1. amorphous In-Ga-Zn-O (In:Ga:Zn = 3:1:2), O atom (bonded to 1 In and 2 Zn; 3.89 Å from the defect) at interstitial H (charge -1; as a hydroxyl; nearest metals Zn at 2.5 Å, Ga at 2.6 Å, Zn at 2.6 Å, Zn at 2.6 Å and In at 2.7 Å): DFT (r2SCAN) (remark: such values missed their lab check; a learned potential made the glass; it may ionize in a larger cell; metals trap two of the electrons, and in HSE06 such forms are almost never as stable as charge +1; includes a lasting rearrangement of the glass) ¹⁷O QCC (C_Q) 4.21 MHz, EFG tensor asymmetry 0.85
2. amorphous In-Ga-Zn oxide (In:Ga:Zn = 1:1:4), O atom (bonded to 3 In and 1 Zn at 2.15 to 2.32 Å), defect-free, quenched sample 4: DFT (r2SCAN) (remark: such values missed their lab check; a learned potential made the glass) ¹⁷O QCC (C_Q) 2.43 MHz, EFG tensor asymmetry 0.68
3. amorphous InGaZnO4 (cooled at 270 K/ps), O atom (bonded to 1 In, 1 Ga and 1 Zn at 1.86 to 2.08 Å), defect-free, quenched sample 5: DFT (r2SCAN) (remark: such values missed their lab check; a learned potential made the glass) ¹⁷O QCC (C_Q) 2.90 MHz, EFG tensor asymmetry 0.73
4. amorphous In-Ga-Zn-O (In:Ga:Zn = 1:3:2), O atom (bonded to 1 In and 3 Zn; 3.08 Å from the defect) at an O vacancy holding two H (charge +2; as one H on metal and a hydroxyl; the missing O was bonded to 2 Ga and 1 Zn; nearest metals Ga at 1.7 Å, Zn at 1.9 Å, Ga at 2.5 Å, Ga at 3.1 Å and In at 3.5 Å): LAK on r2SCAN geometries (remark: such values missed their lab check; a learned potential made the glass) ¹⁷O QCC (C_Q) 1.77 MHz
5. amorphous InGaO_x (In/Ga = 1/1), O atom (bonded to 3 In and 1 Ga; 3.48 Å from the defect) at interstitial H (charge -1; as a hydroxyl; nearest metals Ga at 2.6 Å, In at 2.6 Å, In at 2.6 Å, In at 2.7 Å and In at 3.2 Å): DFT (r2SCAN) (remark: such values missed their lab check; a learned potential made the glass; it may ionize in a larger cell; metals trap two of the electrons, and in HSE06 such forms are almost never as stable as charge +1) ¹⁷O QCC (C_Q) 2.94 MHz, EFG tensor asymmetry 0.47
6. amorphous InGaO_x (In/Ga = 2/1), O atom (bonded to 3 In; 2.89 Å from the defect) at interstitial H (charge -1; as H on metal; nearest metals In at 1.9 Å, In at 1.9 Å, In at 2.8 Å, In at 3.0 Å and In at 3.3 Å): HSE06 on r2SCAN geometries (remark: such values missed their lab check; a learned potential made the glass; usually not the lowest form at this charge; includes a lasting rearrangement of the glass) ¹⁷O QCC (C_Q) 5.46 MHz
7. amorphous Ga2O3 (a-Ga2O3), O atom (bonded to 3 Ga; 2.66 Å from the defect) at interstitial H (charge -1; as H on metal; nearest metals Ga at 1.5 Å, Ga at 2.9 Å, Ga at 2.9 Å, Ga at 3.0 Å and Ga at 3.0 Å): DFT (r2SCAN) (remark: such values missed their lab check; a learned potential made the glass; usually not the lowest form at this charge; includes a lasting rearrangement of the glass) ¹⁷O QCC (C_Q) -5.17 MHz, EFG tensor asymmetry 0.76
8. amorphous In-Zn oxide (In:Zn = 1:2), O atom (bonded to 1 In and 3 Zn; 3.01 Å from the defect) at interstitial H (charge -1; as H on metal; nearest metals Zn at 1.5 Å, In at 2.2 Å, Zn at 2.5 Å, In at 2.6 Å and Zn at 2.8 Å): LAK on r2SCAN geometries (remark: such values missed their lab check; a learned potential made the glass; usually not the lowest form at this charge; includes a lasting rearrangement of the glass) ¹⁷O QCC (C_Q) 4.13 MHz
9. amorphous InZnO_x (In/Zn = 1/1), O atom (bonded to 3 In and 1 Zn at 2.01 to 2.26 Å), defect-free, quenched sample 2: LAK on r2SCAN geometries (remark: such values missed their lab check; a learned potential made the glass) ¹⁷O QCC (C_Q) 2.44 MHz
10. amorphous In-Ga-Zn-O (In:Ga:Zn = 3:1:1), O atom (bonded to 1 In, 2 Ga and 1 Zn at 1.94 to 2.25 Å), defect-free, quenched sample 1: r2SCAN with semicore states (remark: such values missed their lab check; a learned potential made the glass) ¹⁷O QCC (C_Q) 1.53 MHz
11. amorphous In-Ga-Zn-O (In:Ga:Zn = 5:1:6), O atom (bonded to 2 In and 1 Ga; 3.07 Å from the defect) at an O vacancy holding one H (charge -1; as H on metal; the missing O was bonded to 4 In; nearest metals In at 1.7 Å, In at 2.2 Å, In at 2.3 Å, In at 2.6 Å and In at 3.7 Å): HSE06 on r2SCAN geometries (remark: such values missed their lab check; a learned potential made the glass; it may ionize in a larger cell; metals trap two of the electrons, and in HSE06 such forms are almost never as stable as charge +1) ¹⁷O QCC (C_Q) 2.73 MHz
12. amorphous InZnO_x (In/Zn = 1/3), O atom (bonded to 1 In and 3 Zn; 3.16 Å from the defect) at an O vacancy (charge 0; the missing O was bonded to 1 In and 3 Zn; nearest metals Zn at 1.8 Å, Zn at 1.8 Å, Zn at 1.8 Å, In at 2.2 Å and Zn at 3.1 Å): LAK on r2SCAN geometries (remark: such values missed their lab check; a learned potential made the glass; includes a lasting rearrangement of the glass; the sign means little, as η is near 1) ¹⁷O QCC (C_Q) -1.26 MHz
13. amorphous In-Ga-Zn-O (In:Ga:Zn = 2:1:2), O atom (bonded to 3 In at 2.02 to 2.18 Å), defect-free, quenched sample 3: r2SCAN with semicore states (remark: such values missed their lab check; a learned potential made the glass) ¹⁷O QCC (C_Q) 5.49 MHz
14. amorphous In-Ga-Zn oxide (In:Ga:Zn = 1:1:2), O atom (bonded to 1 Ga and 2 Zn; 3.76 Å from the defect) at interstitial H (charge -1; as a hydroxyl; nearest metals Zn at 2.4 Å, Ga at 2.6 Å, Ga at 2.7 Å, Zn at 3.0 Å and Ga at 3.0 Å): HSE06 on r2SCAN geometries (remark: such values missed their lab check; a learned potential made the glass; metals trap two of the electrons, and in HSE06 such forms are almost never as stable as charge +1) ¹⁷O QCC (C_Q) 4.95 MHz
15. amorphous In-Ga-Zn oxide (In:Ga:Zn = 4:1:1), O atom (bonded to 3 In and 1 Zn; 3.71 Å from the defect) at an O vacancy (charge +2; the missing O was bonded to 1 In, 1 Ga and 2 Zn; nearest metals In at 2.3 Å, Zn at 2.4 Å, Zn at 2.5 Å, Ga at 3.1 Å and Zn at 3.2 Å): HSE06 on r2SCAN geometries (remark: such values missed their lab check; a learned potential made the glass; includes a lasting rearrangement of the glass; the sign means little, as η is near 1) ¹⁷O QCC (C_Q) 2.45 MHz
16. amorphous In-Ga-Zn-O (In:Ga:Zn = 1:4:1), O atom (bonded to 2 Ga and 1 Zn at 1.84 to 1.95 Å), defect-free, quenched sample 1: r2SCAN with semicore states (remark: such values missed their lab check; a learned potential made the glass) ¹⁷O QCC (C_Q) 4.44 MHz